{"compound": "CaMgZn₄", "space_group": "F-43m, No. 216", "method": "DFT-r2SCAN", "crystal density [g/cm3]": 5.04, "formation energy ΔE_cp relative to the most competing phases [meV per atom]": 44, "E_coh [eV atom⁻¹]": 1.83, "N(E_F) [per eV per atom]": 0.32}
{"compound": "copper bismuth oxide (Bi₂CuO₄)", "space_group": "P4/ncc, No. 130", "method": "r2SCAN+U", "elastic shear modulus [GPa]": 28, "elastic modulus (E) [GPa]": 72}